Computed values

With DFT-r2SCAN, we obtain for Ti3TaAl2C2 [P3m1] a C 2p electron count per atom (filled states) of 3.3 and an occupied C 2p band centre relative to EF of -3.72 eV.
Calculations on Rh5Ir [P4/mmm] with DFT-r2SCAN yield an electronic density of states at the Fermi level N(EF) of 1.18 per eV per atom.
With r2SCAN+U, we obtain for Ba3Cr2TaO9 [Ama2] a 44 component of the elastic stiffness tensor in Voigt notation of 88.1 GPa, a 55 component of the elastic stiffness tensor in Voigt notation of 75.3 GPa and a 66 component of the elastic stiffness tensor in Voigt notation of 76.1 GPa.
Calculations on KVCl3 [P63/mmc] with r2SCAN+U+rVV10 yield an effective mass of electrons of 5.60 m0.
With DFT-r2SCAN, we obtain for Rh10As4P [R-3m] a maximum ρλ over the transport axes of 13.0 ×10⁻¹⁶ Ω m².
With r2SCAN+rVV10 shifted to the HSE06 gap, we obtain for BaAs2S4 [Cc] a refractive index approximately perpendicular to (001) at a wavelength of 589 nm of 2.49, a real part of the refractive index at 589 nm with the electric field 7° off the a axis of 2.79 and an index of refraction along b at a wavelength of 589 nm of 2.81.
Calculations on TiSnS3 [P2_1/m] with r2SCAN+rVV10 yield an Im ε_inter at ħω = 0.5 eV of 5.9, an Im ε_inter at ħω = 0.75 eV of 16, an Im ε_inter at ħω = 1 eV of 15, an Im ε_inter at ħω = 1.25 eV of 14, an Im ε_inter at ħω = 1.5 eV of 12 and an Im ε_inter at ħω = 2 eV of 8.2.
With r2SCAN+rVV10, we obtain for Cs2Li2NbTe4 [C222] a net magnetic moment μ of 0.11 Bohr magnetons per atom.
Calculations on Zr(Se2O5)(SeO4) [Cc] with DFT-r2SCAN yield a mean Bader atomic volume of zirconium of 10.4 Å^3, a mean Bader atomic volume of selenium of 13.1 Å^3 and a mean Bader atomic volume of oxygen of 16.5 Å^3.
With DFT-r2SCAN, we obtain for Sr2LaGe6 [P6/mmm] an atomic volume of 25.1 Å³ per atom.
Calculations on Ba4Sb2O [P2_1/m] with r2SCAN+rVV10 yield an O 2p electron count per atom (filled states) of 5.2 and a DOS-weighted average of E − E_VBM over occupied O 2p states of -3.03 eV.
Calculations on TiIrGa2 [Cmcm] with DFT-r2SCAN yield an Ir–Ga nearest-neighbor distance of 2.49 Å and a Ti–Ir nearest-neighbor distance of 2.65 Å.
With DFT-r2SCAN, we obtain for SrAg2GaF8 [P2/m] a Ga–F nearest-neighbor distance of 1.90 Å, an Ag–F nearest-neighbor distance of 2.24 Å and a Sr–F nearest-neighbor distance of 2.43 Å.
With DFT-r2SCAN, we obtain for V6Fe5Ni [Immm] a net magnetic moment μ of 0.10 Bohr magnetons per atom.
With DFT-r2SCAN, we obtain for the 121Sb Mössbauer spectrum of Sc3ZrC2Sb2 [P3m1] an average isomer shift relative to InSb of -0.41 mm/s.
Calculations on TaNiRuZn [I-4m2] with DFT-r2SCAN yield a maximum ρλ over the transport axes of 68.0 ×10⁻¹⁶ Ω m².